First-principles data

r²SCAN predicts that V3Mn2Al2 (space group R-3m) has a bulk modulus K of 115 GPa.

r²SCAN gives SrGeRuO₆ (space group No. 163) a bulk modulus K of 106 GPa.

r2SCAN+rVV10 gives LiI (space group No. 194) a bulk modulus K of 23 GPa. Measurements on LiI (Fm-3m) find a bulk modulus of 18.83 GPa (298 K, adiabatic).

r²SCAN gives TaVO₅ (space group No. 85) a bulk modulus K of 53 GPa.

r2SCAN+U predicts that Ca₄Ti₄O₁₁ (space group No. 6) has a bulk modulus K of 143 GPa.

r²SCAN gives Ta₂FeRu₅B₂ (space group No. 127) a bulk modulus K of 290 GPa.

r²SCAN gives BiScO₃ (space group No. 62) a bulk modulus K of 160 GPa.

r2SCAN+rVV10 gives C₈H₂₆Br₆O₄S₄Te (space group No. 2) a bulk modulus K of 11 GPa.

r²SCAN gives NbZn3Ga3 (space group R-3m) a bulk modulus K of 106 GPa.

r²SCAN predicts that Sc6Zr2N (space group C2/c) has a bulk modulus K of 75 GPa.

r²SCAN gives Y2Ru (space group I4/mcm) a bulk modulus K of 78 GPa.

r²SCAN predicts that YbNi₄P₂ (space group No. 136) has a bulk modulus K of 175 GPa.

r²SCAN gives Ni6InSb (space group Pmm2) a bulk modulus K of 183 GPa.

r²SCAN gives Ti₂CO (space group No. 141) a bulk modulus K of 239 GPa.

r2SCAN+U predicts that CeO (space group Fm-3m) has a bulk modulus K of 132 GPa.

r²SCAN gives SrCu2Ge (space group P63/mmc) a bulk modulus K of 64 GPa.

r2SCAN+rVV10 gives CdTl₂GePo₄ (space group No. 121) a bulk modulus K of 27 GPa.

r²SCAN gives Rh₈Al (space group No. 139) a bulk modulus K of 259 GPa.

r²SCAN gives SrFeAuP (space group No. 129) a bulk modulus K of 70 GPa.

r²SCAN gives Ta₄NbRh (space group No. 65) a bulk modulus K of 220 GPa.

r²SCAN predicts that MgNi5P2 (space group Immm) has a bulk modulus K of 165 GPa.

r²SCAN gives CaLaCu4 (space group Immm) a bulk modulus K of 65 GPa.

r2SCAN+rVV10 gives SrCaSn₂As₂ (space group No. 99) a bulk modulus K of 46 GPa.

r²SCAN predicts that InIr₄Se₈ (space group No. 216) has a bulk modulus K of 73 GPa.

r²SCAN predicts that WMo₅Al₂ (space group No. 115) has a bulk modulus K of 241 GPa.

r²SCAN gives AgB₄O₆F (space group No. 5) a bulk modulus K of 40 GPa.

r2SCAN+U gives Ba2Ni2ClF7 (space group P21/m) a bulk modulus K of 68 GPa.

r²SCAN gives BaSrNi2P2 (space group P-3m1) a bulk modulus K of 80 GPa.

r2SCAN+rVV10 predicts that Y₂SbP (space group No. 166) has a bulk modulus K of 78 GPa.

r²SCAN predicts that Ti3Ge (space group Cmcm) has a bulk modulus K of 128 GPa.

r²SCAN predicts that Ca₃Ta₃WN₈ (space group No. 166) has a bulk modulus K of 194 GPa.

r²SCAN gives Y₂NiAu₃Ga₄ (space group No. 115) a bulk modulus K of 113 GPa.